Computed values

Crystal; Space group; Functional; Result
Ca2P2S6; R-3, #148; r²SCAN + spin-orbit coupling; "spin-orbit-induced spin splitting in the valence band 0.00 meV; valence-band spin-splitting constant 0.00 eV Å; conduction band spin-splitting energy 0.00 meV; CB spin-splitting coefficient α 0.00 eV Å"
potassium permanganate (KMnO4); Pnma, #62; r²SCAN + spin-orbit coupling; "spin-orbit-induced spin splitting in the valence band 0.00 meV; valence-band spin-splitting constant 0.00 eV Å; conduction band spin-splitting energy 0.00 meV; CB spin-splitting coefficient α 0.00 eV Å"
wolframite-type ScNbO4; P2/c; r²SCAN + spin-orbit coupling; "spin-orbit-induced spin splitting in the valence band 0.00 meV; valence-band spin-splitting constant 0.00 eV Å; conduction band spin-splitting energy 0.00 meV; CB spin-splitting coefficient α 0.00 eV Å"
gallium niobate (GaNbO4); Pnc2, #30; r²SCAN + spin-orbit coupling; "spin-orbit-induced spin splitting in the valence band 7 meV; conduction band spin-splitting energy 79 meV"
K3LiBe2H8; P-3m1, #164; r²SCAN + spin-orbit coupling; "spin-orbit-induced spin splitting in the valence band 0.00 meV; valence-band spin-splitting constant 0.00 eV Å; conduction band spin-splitting energy 0.00 meV; CB spin-splitting coefficient α 0.00 eV Å"
CsLiTiSe3; Cmcm, #63; r²SCAN + spin-orbit coupling; "spin-orbit-induced spin splitting in the valence band 0.00 meV; valence-band spin-splitting constant 0.00 eV Å; conduction band spin-splitting energy 0.00 meV; CB spin-splitting coefficient α 0.00 eV Å"
CaScGa; Pnma, #62; r²SCAN + spin-orbit coupling; "spin-orbit-induced spin splitting in the valence band 0.00 meV; valence-band spin-splitting constant 0.00 eV Å; conduction band spin-splitting energy 0.00 meV; CB spin-splitting coefficient α 0.00 eV Å"
BiCuNiS3; P212121, #19; r²SCAN + spin-orbit coupling; "spin-orbit-induced spin splitting in the valence band 7 meV; valence-band spin-splitting constant 0.16 eV Å; conduction band spin-splitting energy 43 meV"
Zr2RhIrBi2; Pm, #6; r²SCAN + spin-orbit coupling; "spin-orbit-induced spin splitting in the valence band 0.00 meV; conduction band spin-splitting energy 0.00 meV; CB spin-splitting coefficient α 0.10 eV Å"
TlAuBr2; C2/m, #12; r²SCAN + spin-orbit coupling; "spin-orbit-induced spin splitting in the valence band 0.00 meV; valence-band spin-splitting constant 0.00 eV Å; conduction band spin-splitting energy 0.00 meV; CB spin-splitting coefficient α 0.00 eV Å"
NaTa3O8; Ibam, #72; r²SCAN + spin-orbit coupling; "spin-orbit-induced spin splitting in the valence band 0.00 meV; valence-band spin-splitting constant 0.00 eV Å; conduction band spin-splitting energy 0.00 meV; CB spin-splitting coefficient α 0.00 eV Å"
C16H14O5; P-1; r²SCAN + spin-orbit coupling; "spin-orbit-induced spin splitting in the valence band 0.00 meV; valence-band spin-splitting constant 0.00 eV Å; conduction band spin-splitting energy 0.00 meV; CB spin-splitting coefficient α 0.00 eV Å"
AgZrF5; Immm, #71; r²SCAN + spin-orbit coupling; "spin-orbit-induced spin splitting in the valence band 0.00 meV; valence-band spin-splitting constant 0.00 eV Å; conduction band spin-splitting energy 0.00 meV; CB spin-splitting coefficient α 0.00 eV Å"
RbAgSeO4; P63, #173; r²SCAN + spin-orbit coupling; "spin-orbit-induced spin splitting in the valence band 3 meV; conduction band spin-splitting energy 0.00 meV"
Cu3NbTe3Se; R3m, #160; r²SCAN + spin-orbit coupling; "spin-orbit-induced spin splitting in the valence band 6 meV; valence-band spin-splitting constant 0.28 eV Å; conduction band spin-splitting energy 0.00 meV; CB spin-splitting coefficient α 0.10 eV Å"
CsGeClF2; P21/m, #11; r²SCAN + spin-orbit coupling; "spin-orbit-induced spin splitting in the valence band 0.00 meV; valence-band spin-splitting constant 0.00 eV Å; conduction band spin-splitting energy 0.00 meV; CB spin-splitting coefficient α 0.00 eV Å"
NaLu(SO4)2; P21/m, #11; r²SCAN + spin-orbit coupling; "spin-orbit-induced spin splitting in the valence band 0.00 meV; valence-band spin-splitting constant 0.00 eV Å; conduction band spin-splitting energy 0.00 meV; CB spin-splitting coefficient α 0.00 eV Å"
Pb2PtO4; Pbam, #55; r²SCAN + spin-orbit coupling; "spin-orbit-induced spin splitting in the valence band 0.00 meV; valence-band spin-splitting constant 0.00 eV Å; conduction band spin-splitting energy 0.00 meV; CB spin-splitting coefficient α 0.00 eV Å"
CaMgTi2O6; R3, #146; r²SCAN + spin-orbit coupling; "spin-orbit-induced spin splitting in the valence band 5 meV; conduction band spin-splitting energy 5 meV"
InAlF4; P4/mmm, #123; r²SCAN + spin-orbit coupling; "spin-orbit-induced spin splitting in the valence band 0.00 meV; valence-band spin-splitting constant 0.00 eV Å; conduction band spin-splitting energy 0.00 meV; CB spin-splitting coefficient α 0.00 eV Å"
Na2VO2(PO4); P21/c; r²SCAN + spin-orbit coupling; "spin-orbit-induced spin splitting in the valence band 0.00 meV; valence-band spin-splitting constant 0.00 eV Å; conduction band spin-splitting energy 0.00 meV; CB spin-splitting coefficient α 0.00 eV Å"
FrIF2; R-3m; r²SCAN + spin-orbit coupling; "spin-orbit-induced spin splitting in the valence band 0.00 meV; valence-band spin-splitting constant 0.00 eV Å; conduction band spin-splitting energy 0.00 meV; CB spin-splitting coefficient α 0.00 eV Å"
MgAl2TeS6; C2/c, #15; r²SCAN + spin-orbit coupling; "spin-orbit-induced spin splitting in the valence band 0.00 meV; valence-band spin-splitting constant 0.00 eV Å; conduction band spin-splitting energy 0.00 meV; CB spin-splitting coefficient α 0.00 eV Å"
Cs6H5Br; C2/m, #12; r²SCAN + spin-orbit coupling; "spin-orbit-induced spin splitting in the valence band 0.00 meV; valence-band spin-splitting constant 0.00 eV Å; conduction band spin-splitting energy 0.00 meV; CB spin-splitting coefficient α 0.00 eV Å"